crystal & symmetry & functional & bulk modulus [GPa] \\
\hline
SrMgZr$_3$CN$_4$ & R3m, rhombohedral & DFT-r2SCAN & 183 \\
Fe$_2$InIrO$_6$ & P$\bar{3}$m1, trigonal & DFT-r2SCAN & 202 \\